{"formula": "amorphous oxide of In and Zn in the atomic ratio 1:2", "case": "Zn atom (with a share of the trapped electrons; neighbours O at 2.00, 2.08 and 2.24 Å; nearest metal Zn at 2.44 Å; 1.53 Å from the defect) at an O vacancy (charge 0; the missing O was bonded to 3 Zn; nearest metals Zn at 1.5 Å, Zn at 1.7 Å, Zn at 1.7 Å, Zn at 2.9 Å and Zn at 3.2 Å)", "xc": "LAK ΔSCF on r2SCAN geometries", "remark": "not checked against measurements; a learned potential made the glass", "core-level Zn 2p binding-energy shift (relative to its element's mean in the defect-free film) [eV]": 0.32}
{"formula": "HfSiO4", "sg": "I41/amd", "case": "Sn on Hf's site, charge +1, spin 1/2, about C1 symmetry, nucleus: O with 1 Si at 1.61 Å, 1 Sn at 2.22 Å and 1 Hf at 2.26 Å, 2.52 Å from the atom with the most spin", "xc": "r2SCAN on HSE06 geometries", "quadrupole coupling eQVzz/h of ¹⁷O [MHz]": 4.43, "net spin on the atom (in its Voronoi cell) [electrons]": 0.051}
{"formula": "gas-phase oxidative addition Ir(hfac)(CO)2 + Si2H6 → Ir(SiH3)2(hfac)(CO)2, hfac = 1,1,1,5,5,5-hexafluoropentane-2,4-dionate", "case": "hfac: hexafluoroacetylacetonate", "xc": "ωB97X-D3(BJ)", "Hirshfeld charge on the Ir in the product [e]": 0.10}
{"formula": "amorphous oxide of In and Zn in the atomic ratio 2:1", "case": "In atom (bonded to 5 O at 2.06 to 2.14 Å), defect-free, melt-quenched sample 3", "xc": "r2SCAN meta-GGA", "remark": "such values missed their lab check, which had only other elements; a learned potential made the glass", "quadrupole coupling C_Q of ¹¹⁵In [MHz]": 171, "field-gradient asymmetry η": 0.75}
{"formula": "Pca2_1 ZrO2 (100) slab in vacuum (6 cation layers)", "case": "polar axis ∥ c, uncapped, 1×2 cell, Zr-site Be doping in the surface cation plane, 1 Be and 1 O vacancy per 51 Å²", "xc": "r2SCAN on r2SCAN+rVV10 geometries", "remark": "the same calculation in r2SCAN+rVV10 missed its lab check; the doped film is only metastable with the dopants in the middle; includes a rearrangement of a face with the dopants in the middle", "segregation energy from the film's middle (negative if favorable) [eV per Be]": -1.834}
{"formula": "transition state in the aqueous cleavage of the Ti-O bond of TiF3-OSi(OH)3 (a cluster model of a silicate of Ti) by OH⁻", "case": "3 further explicit waters, etchant at 1 mol/L, hydrolysis; at this point: Ti-O breaks", "xc": "ωB97M-V/SMD//B3LYP-D4", "Ti-O Wiberg bond order (bond to the leaving group)": 0.07, "intrinsic atomic orbital charge on the central Ti [e]": 1.46, "intrinsic atomic orbital charge on the leaving O [e]": -0.91}
{"formula": "Sb at the Σ7 (21-30)[0001] symmetric tilt grain boundary in hcp Ru", "case": "one solute atom per 0.61 nm²", "xc": "DFT (PBEsol)", "remark": "the same calculation in r2SCAN missed its lab check", "segregation energy from a substitutional site in bulk Ru (negative if bound) (most stable site) [eV]": -1.49}
{"formula": "free-standing ZrO2 slab (parent phase: antipolar orthorhombic Pbca, orientation: (001), cation layers: 6)", "case": "indexed on a 10.1 × 5.3 × 5.1 Å cell, bare, doped with 1 La for Zr and 1 interstitial H per 53 Å² cell, dopants in the middle layers", "xc": "one-shot HSE06 on r2SCAN+rVV10 orbitals and geometries", "remark": "not checked against measurements; the k-mesh can miss a band edge", "ionisation energy (face with the higher vacuum level) [eV]": 7.75, "ionisation energy (face with the lower vacuum level) [eV]": 7.27, "electron affinity (face with the higher vacuum level) [eV]": 2.94, "electron affinity (face with the lower vacuum level) [eV]": 2.46, "calculated band gap (counting any surface states) [eV]": 4.81}
{"formula": "amorphous In-Ga-Zn-O (In:Ga:Zn = 1:4:1)", "case": "O atom (bonded to 1 Ga and 2 Zn; 2.40 Å from the defect) at an O vacancy (charge 0; the missing O was bonded to 1 In, 1 Ga and 1 Zn; nearest metals In at 2.3 Å, Zn at 2.3 Å, Ga at 2.6 Å, Ga at 2.6 Å and Zn at 3.2 Å)", "xc": "HSE06 on r2SCAN geometries", "remark": "such values missed their lab check; a learned potential made the glass; it may ionize in a larger cell; includes a lasting rearrangement of the glass", "quadrupole coupling C_Q of ¹⁷O [MHz]": 4.86}
{"formula": "a-SiO2 with a surface fluorine concentration of 4.1 at./nm²", "case": "etch step (*O)3SiF + HF(g) + H2O(g) → (*O)2SiF2 + *OH + H2O(g) (HF breaking the Si-O back bond, with H2O as the proton's relay), Si site with initial bond lengths Si-F 1.56 Å and Si-O 1.61, 1.62, 1.64 Å, breaking the 1.64 Å bond, 1.45 nm² cell", "xc": "rev-vdW-DF2//r2SCAN+rVV10", "remark": "r2SCAN+rVV10 missed its lab check on barriers; one patch of a glass that a learned potential made; one site of one small amorphous model; the surface is metastable, as it has a lower form", "activation barrier (from the adsorbed state) [eV]": 0.81, "transition-state energy (relative to the separated reactants) [eV]": -0.19, "reverse barrier (from the adsorbed products) [eV]": 1.58}
{"formula": "amorphous InGaZnO4 (cooled at 3 K/ps)", "case": "O atom (bonded to 1 Ga and 3 Zn; 2.87 Å from the defect) at an O vacancy with one H 2.2 Å away (charge -1; as H on metal; the missing O was bonded to 1 In, 1 Ga and 2 Zn; the metals nearest to the vacant site are Ga at 1.7 Å, Zn at 1.8 Å, Zn at 2.3 Å, In at 2.4 Å and Zn at 2.9 Å)", "xc": "r2SCAN meta-GGA", "remark": "not checked against measurements; a learned potential made the glass; metals trap two of the electrons, and in HSE06 such forms are almost never as stable as charge +1; without the cell's charged background, about 0.2 eV higher per unit of positive charge; with the core hole its sign may differ", "initial-state O 1s binding-energy shift (relative to its element's mean in the defect-free film) [eV]": 0.30, "initial-state O 1s binding-energy shift (relative to the same atom without the defect) [eV]": -0.12}
{"formula": "splitting of the silicon model compound SiF3-SiH(SiH3)2 at the Si-Si bond by the F⁻ anion in water", "case": "3 extra explicit H2O, [etchant] = 1 M, associative alternative to the lowest pathway found", "xc": "r2SCAN-D4/SMD//B3LYP-D4", "remark": "this method missed its lab check; rough, as a constrained structure stands in for a saddle", "Gibbs energy barrier at 25 °C (largest rise from the reactants or any minimum reached first) [kJ/mol]": 50.2}
{"formula": "SiClF* → SiF* + Cl* on Si-terminated HfSi(210) (b < c < a)", "xc": "harmonic transition-state theory on RPBE//rev-vdW-DF2", "log10 of the forward rate constant in s⁻¹ (200 °C)": 10.8, "log10 of the forward rate constant in s⁻¹ (300 °C)": 11.2, "log10 of the forward rate constant in s⁻¹ (400 °C)": 11.4, "log10 of the backward rate constant in s⁻¹ (300 °C, per site at unit coverages)": 10.8}
{"formula": "substitutional beryllium on an titanium site in a-Ru50Ti50", "case": "unweighted average over sites", "xc": "r2SCAN meta-GGA", "remark": "not checked against measurements; a learned potential made the glass; only 1 site gave a value", "substitution energy (against bulk Be and bulk Ti) [eV]": 0.77}
{"formula": "alpha-silicon nitride", "case": "La substituting for Si, at the 6c position, 4 × N at ⟨d⟩ = 1.74 Å", "xc": "DD-RSH-CAM", "remark": "this charge state isn't settled", "distance from the La atom to its nearest neighbour, N (charge +1) [Å]": 2.36, "displacement of the La atom from the lattice site (charge +1) [Å]": 2.32}
{"formula": "GaP (gallium phosphide)", "sg": "#216", "case": "(111) face, one face of a slab cut with steps, 18.9 Å thick, lateral cell 7.71 by 7.71 Å, included angle 60°, P lying 0.08 Å under that face's outermost atom", "xc": "r2SCAN meta-GGA", "remark": "may depend on the slab's thickness", "Bader charge [e]": -0.73, "shortest P-Ga distance [Å]": 2.289}
{"formula": "Mo(110)/a-SiO2/Mo(110) MIM structure with 1.8 added oxygen atoms per nm²", "case": "added Mg atom (bonded to 3 O at 1.84 to 1.99 Å; 3.2 Å into the amorphous SiO2 from the electrode's outer plane) at Mg on Si's site (3.2 Å into the amorphous SiO2 from the electrode's outer plane) in a stack", "xc": "r2SCAN meta-GGA", "remark": "one small model of the interface; the stack has a lower, rebuilt form; includes a wider rearrangement of the stack", "Bader charge of Mg (ground state) [e]": 1.76, "gain of electrons on the atom with a core hole (in the bands within about 1 eV of the Fermi level)": 0.13}
{"formula": "elementary step *CH3CH2I → *C2H5 + *I on Rh(111) in the presence of 1.9 adsorbed MeCp per nm²", "case": "surface cell area 1.57 nm²", "xc": "rev-vdW-DF2", "remark": "this method missed its lab check on clean surfaces' barriers", "activation barrier from the adsorbed reactant [eV]": 0.36, "reverse activation barrier from the separately adsorbed products [eV]": 1.65}
{"formula": "otherwise H-terminated diamond (111) surface", "case": "reaction SiH2(g) → SiH2* (addition to dangling bonds; the Si atom bridges the two sites) at two neighbouring top atoms (bare C and bare C), 0.88 nm² surface cell", "xc": "RPBE//r2SCAN+rVV10", "remark": "r2SCAN+rVV10 missed its lab check on barriers; a lower path may exist; a spin crossing wasn't calculated", "activation barrier (from the adsorbed state) [eV]": 0.04, "reverse barrier [eV]": 1.45}
{"formula": "GaAs (gallium arsenide)", "sg": "#216", "case": "copper interstitial at the Ga-core Lomer edge dislocation, Burgers vector 1/2⟨110⟩, line along ⟨110⟩, glide plane (001), core structure: 5/7 ring, one defect per 16.0 Å of line", "xc": "r2SCAN meta-GGA", "remark": "the crystal between the cell's cores is strongly sheared", "distance from Cu to its nearest atom (at the core, charge +1) [Å]": 2.38, "Löwdin charge of Cu (at the core, charge +1) [e]": 0.75, "distance of its best site from the core's centre (charge +1) [Å]": 1.1, "excess Voronoi volume of its best site in the clean core (charge +1) [%]": 8.5}
{"formula": "monolayer NbOI2 in the NbOI2-type structure", "case": "+4% along the halogen-bridged axis, metal-oxygen chain axis held at its value, relaxed from the polar configuration", "xc": "r2SCAN+rVV10", "remark": "not checked against measurements", "valence band maximum relative to the vacuum above (at X) [eV]": -5.487, "conduction band minimum relative to the vacuum above (at Γ) [eV]": -4.500}
{"formula": "WS2 (tungsten disulfide)", "case": "S PKA, 2H stacking, PKA with 3 bonded W, 150-atom cell, 0 K, lattice from r2SCAN+rVV10, launched along [0.8 -1 0.2 -0.14] (60° from a bonded neighbour), path 1.4 Å from the S atom 2.8 Å in front, one trajectory with 14.3 eV recoil energy", "xc": "r2SCAN meta-GGA", "remark": "not checked against measurements", "potential energy over the perfect crystal's (at the trajectory's highest frame) [eV]": 11.54}
{"formula": "clean Si(111)-(2×2) adatom surface", "case": "band of the Si-Ge stretch of GeH3 bonded to Si (mixed with the motion of the slab's own bonds; 2 modes per cell) at the reacting site after the step Ge2H6(g) → GeH3* + GeH3* (at an adatom and the nearest rest atom (bare Si and bare Si)), cell area 1.5 nm²", "xc": "DFT (PBEsol)", "remark": "not checked against measurements; the product may have lower forms; less sure, as it couples to atoms that were held", "infrared intensity (per cell, field normal to the surface) [km/mol]": 3.8}
{"formula": "4H-silicon carbide", "sg": "#186", "case": "B substituting for Si neighboring B substituting for Si, 4H polytype, charge -1, C1 symmetry, local vibrational mode: the 3rd highest of 5, mostly of atoms other than the defect's B and B, in a phonon gap", "xc": "r2SCAN meta-GGA", "share of the mode's kinetic energy (on the defect's B with the shorter distance to its nearest C)": 0.03}
{"formula": "the reaction SiHCl3* → SiCl3* + H* on Si-terminated CoSi2(111) precovered with 3.4 (EtCp) per nm²", "case": "1.49 nm² cell", "xc": "rev-vdW-DF2", "remark": "the layer has a lower arrangement that the search missed; the barrier may be too high, as the path starts above the reactants' lowest state; the layer rearranges into a higher form than its reference, and a lower one may exist; the barrier may be too low, as DFT didn't follow the whole path", "Si-H distance in the transition state (breaking bond) [Å]": 2.23, "magnitude of the transition state's imaginary frequency (rigid slab) [cm-1]": 75, "net Bader charge on the adsorbate in the transition state [e]": -0.77, "zero-point correction to the forward barrier [eV]": -0.13}
{"formula": "amorphous oxide of Ga and Zn in the atomic ratio 1:2", "case": "Zn atom (bonded to 4 O; 2.40 Å from the defect) at an O vacancy (charge +2; the missing O was bonded to 1 Ga and 3 Zn; nearest metals Ga at 2.1 Å, Zn at 2.4 Å, Zn at 2.4 Å, Zn at 2.6 Å and Zn at 3.3 Å)", "xc": "LAK on r2SCAN geometries", "remark": "such values missed their lab check; a learned potential made the glass; includes a lasting rearrangement of the glass", "quadrupole coupling C_Q of ⁶⁷Zn [MHz]": 15.2}
{"formula": "fluorinated monoclinic HfO2(-111) surface (18.3 F/nm²)", "case": "surface F atom (bonded to Hf; 0.5 Å below the adsorbate-free surface's top heavy atom) beside intact adsorbed HNMe2, surface coverage 0.76 nm⁻²", "xc": "r2SCAN+rVV10", "remark": "the surface is metastable, as it has a lower form; a bond of the surface opens", "bond length F-Hf [Å]": 1.91}
{"formula": "H2 adsorbed on Si-terminated PtSi(011) (axes b < a < c) precovered with 5.1 CH3 per nm²", "case": "surface cell area 1.58 nm²", "xc": "rev-vdW-DF2", "remark": "this method missed its lab check on clean surfaces", "adsorption energy (negative if bound) [eV]": -0.05}
{"formula": "α-alumina", "sg": "#167", "case": "C substituting for Al neighboring Zn substituting for Al, charge -1, spin 1/2, about C1 symmetry, nucleus: Al with 6 O at 1.76 to 2.22 Å, 3.21 Å from the atom with the most spin", "xc": "PBEsol on HSE06 geometries", "remark": "the isotropic part lacks core polarization", "isotropic ²⁷Al hyperfine coupling a [MHz]": 18.4, "axial ²⁷Al hyperfine coupling b (A∥ = a + 2b) [MHz]": 1.47}
{"formula": "hydroxylated wurtzite ZnO(0001), with 5.6 bridging OH per nm²", "case": "surface Zn atom (bonded to 3 O, and to O of the adsorbate; 1.3 Å below the adsorbate-free surface's top heavy atom) beside the adsorbed product of the step O-ZnEt* + OH → O-Zn(OH)* + Et (earlier: ZnEt2 binds at O-H and loses Et as C2H6), coverage 0.92 per nm²", "xc": "PBEsol ΔSCF on r2SCAN+rVV10 geometries", "remark": "its lab check passed, but had no case like this; the slab has an unscreened polarization field; the slab's own field lowers the top's lines by roughly 0.2 eV against the substrate's; the product may have lower forms", "core-level Zn 2p3/2 binding-energy shift (relative to the substrate's own line) [eV]": 0.30}
{"formula": "Ti substituting for Ru at the coincidence interface of RuAl(110) with Si-terminated 3C-SiC(111)", "case": "solute on the most compressed Ru site, one per 1.64 nm², 13:20 cell match, 16.1° rotation, SiC strain 0.8% and -1.3%", "xc": "r2SCAN meta-GGA", "remark": "not checked against measurements; an idealized interface, with no sites tried inside the SiC; the host has moments that may be an artifact", "segregation energy from a substitutional site in bulk RuAl (negative if bound) [eV]": 0.30}
{"formula": "H3PO4-assisted hydrolysis of the Si–H bond in SiH3-H in aqueous solution", "case": "direct reaction in 1 M etchant without forming an adduct, 3 extra explicit solvent waters", "xc": "ωB97M-V/SMD//B3LYP-D4", "remark": "this method missed its lab check; the change with temperature is unreliable", "Gibbs energy barrier at 80 °C (largest rise from the reactants or any minimum reached first) [kJ/mol]": 139.0, "log10 of the Eyring rate per bond in s⁻¹ (80 °C, 1 mol/L of etchant)": -7.7, "Gibbs energy barrier at 160 °C (largest rise from the reactants or any minimum reached first) [kJ/mol]": 151.6, "log10 of the Eyring rate per bond in s⁻¹ (160 °C, 1 mol/L of etchant)": -5.3}